Simulation summary

Q: What does PBE give for W3MoO12 [P4mm]?
A: The a-axis length is 5.348 Å, the c-axis length is 8.045 Å, the mass per unit volume is 6.057 g/cm3, the mean NN distance is 1.831 Å, the smallest first-neighbour distance of tungsten is 1.751 Å and the d_max from W to its first coordination shell is 1.916 Å.